## rhombohedral Hf2N2ClBr [R3m, No. 160]
DFT-LDA results
formation enthalpy: -2.4 eV/atom

## Ga2InSb3 [P3m1]
DFT (PBEsol) results
formation enthalpy: -0.1 eV/atom

## orthorhombic Co4HfZrSiGe3 [Amm2, No. 38]
MACE-MPA-0 (machine-learned potential) results
formation enthalpy: -0.5 eV/atom

## Hf2SnS2Se4 [Cm]
r2SCAN+rVV10 results
remark: doubtful: it includes the strain energy of another functional's geometry
formation enthalpy: -1.2 eV/atom

## Hf2Sn2S3Se5 [Cm]
rev-vdW-DF2 results
remark: doubtful: it includes the strain energy of another functional's geometry
formation enthalpy: -0.9 eV/atom

## rhombohedral ScAlO3 [R3c, No. 161]
DFT (PBEsol) results
formation enthalpy: -3.3 eV/atom

## rhombohedral TaS2 [R-3m, No. 166], 2D slab, thickness 1 layer
PBE+D3(BJ) results
formation enthalpy: -1.0 eV/atom

## rhombohedral InCu3O2 [R-3m, No. 166]
r2SCAN meta-GGA results
remark: doubtful: it includes the strain energy of another functional's geometry
formation enthalpy: -0.5 eV/atom

## rhombohedral K2HCl [R-3m, No. 166]
PET-OMAD-S (machine-learned potential) results
formation enthalpy: -1.1 eV/atom

## trigonal Pb3SSeTe [P3m1, No. 156]
DFT (PBEsol) results
remark: doubtful: it includes the strain energy of another functional's geometry
formation enthalpy: -0.5 eV/atom

## Sn2SiGeSe2S6, 2D slab
DFT (PBE) results
formation enthalpy: -0.3 eV/atom

## rhombohedral Sn4GeSeTe4 [R3m, No. 160]
PET-MAD-S 1.6 (machine-learned potential) results
formation enthalpy: -0.2 eV/atom

## orthorhombic Ni3AgCu2Sn2 [Cmmm, No. 65]
DFT (PBE) results
formation enthalpy: 0.0 eV/atom

## Li2ScTa [Pmm2]
MACE-MPA-0 (machine-learned potential) results
formation enthalpy: 0.4 eV/atom

## tetragonal Sr2HfSnO6 [I4/m, No. 87]
SevenNet-0+D3(BJ) (machine-learned potential) results
formation enthalpy: -3.0 eV/atom

## WN [P63mc]
DFT (PBE) results
formation enthalpy: -0.1 eV/atom
lab value: WN (δ, WC-type, P-6m2): formation enthalpy = -24.5 kJ/mol (298 K)